Simulation summary

## Mo2S2SeTe (P3m1), +2% uniaxial strain along [11-20]
HSE06 hybrid DFT results
calculated direct gap Eg,dir: 0.814 eV